Within ωB97M-V//ωB97X-D3(BJ), the polar dissociation of an isolated ZnF(NH$_{2}$) molecule to Zn(NH$_{2}$)⁺ and F⁻ by electron impact (remark: not checked against measurements) is found to have a 0 K thermochemical limit for the reaction of 10.04 eV.
Within r²SCAN+rVV10, zinc blende AlN with Ca on 8.33% of the cation sites and V on 4.17% of the cation sites (stress-free, one quasi-random Al42Ca4V2N48 cell) (remark: not checked against measurements) is found to have an energy difference from the wurtzite phase, E − E$_{wurtzite}$ of 104.5 meV per formula unit.
Within HISS, near-interface V_N in a SiO$_{2}$/Si$_{3}$N$_{4}$ stack (6.2 Å into the amorphous Si3N4 from interface 2, at a site bonded to 3 Si) (remark: one site in one model; a nearby site is lower; a lower state of another sort isn't counted; the same calculation in HSE06 missed its lab check) is found to have a U_eff (q = +1) of 1.09 eV and a U_eff (q = 0) of 1.22 eV.
the elementary step MoF$_{2}$* + H* → MoF* + HF* on β-Mo$_{2}$N(001) with mixed Mo/N termination was studied in optB88-vdW//rev-vdW-DF2 (remark: the same calculation in rev-vdW-DF2 missed its lab check), where its activation barrier with respect to the separately adsorbed reactants equals 1.95 eV.
Within DFT (r2SCAN), t-Hf$_{0.5}$Zr$_{0.5}$O$_{2}$ (space group P42/nmc) with 6.25% Si on cation sites and 3.12% uncompensated V_O per O site (stress-free, one quasi-random Hf15Zr15Si2O62 cell) (remark: the same calculation in r2SCAN+rVV10 missed its lab check; the tetragonal cell is distorted, and is tetragonal only on average) is found to have a tr(ε^S)/3 (static, relative) of 32.1, a lowest principal static dielectric constant at constant strain of 18.9, an intermediate principal static κ at fixed strain of 34.6 and a largest principal static dielectric constant at fixed strain of 42.8.
the dissociative (e,2e) reaction of gas-phase RhCl3 leading to neutral RhCl2 and the Cl⁺ ion was studied in PBE0-D3(BJ)//ωB97X-D3(BJ) (remark: not checked against measurements; a ground state's spin is unsure), where its 0 K thermochemical limit for the reaction equals 14.98 eV.
A Zn atom (neighbours O at 1.82, 1.87 and 2.02 Å; nearest metal Ga at 2.86 Å; 2.08 Å from the defect) at an O vacancy holding one H (charge 0; as H on metal; the missing O was bonded to 1 Ga and 3 Zn; nearest metals Ga at 1.7 Å, Zn at 2.1 Å, Zn at 2.1 Å, Zn at 2.5 Å and Ga at 3.2 Å) in amorphous Ga-Zn oxide (Ga:Zn = 1:5) was studied in HSE06 on r²SCAN geometries (remark: a learned potential made the glass; this form is never the stable one in HSE06), where its integrated s spin density within the atom's PAW sphere equals -0.001 electrons, its p-electron spin moment of the atom within its PAW sphere equals 0.010 electrons and its d-projected spin population within the atomic PAW sphere equals 0.012 electrons.
Within RPBE//rev-vdW-DF2, the elementary step TiCl$_{3}$* → TiCl$_{2}$* + Cl* on the Si termination of C54-TiSi$_{2}$(111) at 13.2 nm⁻² Si precoverage (1.36 nm² cell) (remark: the surface itself rearranges; an adsorbed state may be short-lived; the search may have missed a lower arrangement of the layer) is found to have an E$_{a}$,rev (from separately adsorbed products) of 1.23 eV.